HSE06 run on sodium potassium fluorosilicate (KNaSiF6) (space group P312) finished: formation energy per atom = -3.3 eV atom⁻¹
WC run on HfBiFeCaO6 (space group R3) (remark: not the ground state) finished: formation energy per atom = -2.4 eV atom⁻¹